Simulation summary

According to r2SCAN meta-GGA, Fᵢ in monoclinic InGaZnO₄ (P2/m, No. 10) (with its cations ordered, in its lowest form at each charge) (remark: not checked against measurements) has a V_rel (q = 0) of 9.8 Å³. According to DD-r2SCAN, Moᵢ in m-HfO₂ (in its lowest form at each charge) (remark: not checked against measurements) has a ΔV_rel (q = +1, EF = EV) of 17.0 Å³ and a relaxation volume ΔV_rel of the +1 charge state, Fermi energy at the conduction band edge of 18.2 Å³. According to r2SCAN meta-GGA, Zn(W) in cubic W (Im3̄m, No. 229) (remark: the same calculation in PBEsol missed its lab check) has a defect relaxation volume of -1.7 Å³, a slope of the defect formation energy versus biaxial strain in the (110) plane (tensile positive) of 41 meV/% and a formation energy change per unit tensile strain under [100] uniaxial stress of 16 meV/%. According to DFT (PBEsol), interstitial O in 4H-SiC (P63mc) (in the lowest form on its migration path) (remark: not checked against measurements) has a ΔV_rel (q = -2, EF = EV) of 10.0 Å³ and a relaxation volume ΔV_rel of the -2 charge state, Fermi energy at the conduction band edge of 9.6 Å³. According to DD-r2SCAN, Li(Ga) in wurtzite GaN (P6₃mc, No. 186) (in its lowest form at each charge) (remark: not checked against measurements) has a V_rel (q = 0) of 3.6 Å³, a strain derivative of the formation energy in charge state 0 under tensile biaxial strain in the (001) plane of -93 meV/%, a minimum ∂E_form/∂ε over orientations, uniaxial tension along [100] with lateral relaxation, charge state 0 of -55 meV/% and a strain derivative of the defect formation energy for uniaxial stress along [100] (tensile strain positive), charge state 0, maximum over defect orientations of -19 meV/%. At the HSE06 hybrid DFT level, Tiᵢ in β-Ga₂O₃ (C2/m, No. 12) (in the lowest form on its migration path) (remark: a rival form or path lies close; not checked against measurements) shows a ΔV_rel (q = +4, EF = EV) of 14.9 Å³ and a relaxation volume ΔV_rel of the +4 charge state, Fermi energy at the conduction band edge of 44.6 Å³. According to r2SCAN meta-GGA, the V(In)–Ga(In) center in bixbyite In₂O₃ (in the lowest form on its migration path) (remark: a rival form or path lies close; an unsure charge correction; not checked against measurements) has a ΔV_rel (q = -3, EF = EV) of -2.3 Å³ and a relaxation volume ΔV_rel of the -3 charge state, Fermi energy at the conduction band edge of -18.6 Å³. At the r2SCAN meta-GGA level, interstitial F in rhombohedral LaAlO3 (R-3c) (in the lowest form on its migration path) (remark: rough, as the host's stress is far from linear; a rival form or path lies close; depends on the cell's size; not checked against measurements) shows a ΔV_rel (q = -1, EF = EV) of 13.9 Å³ and a relaxation volume ΔV_rel of the -1 charge state, Fermi energy at the conduction band edge of 14.8 Å³.